Computed values

Formula & System & Method & Remark & ¹⁷⁷Hf Fermi contact hyperfine interaction [MHz] & ¹⁷⁷Hf dipolar HFC A$_{dip}$ (A∥ = A$_{iso}$ + 2A_dip) [MHz] \\
\hline
monoclinic HfO$_2$ & pair made of Hf-site W and Hf-site La, charge -2, spin 3/2, about C1 symmetry, nucleus: Hf with 7 O at 2.04 to 2.23 Å, 3.35 Å from the atom with the most spin & DD-PBE0 on HSE06 geometries & hardly checked against measurements for such a metal; the isotropic part lacks core polarization & 4.83 & -0.12 \\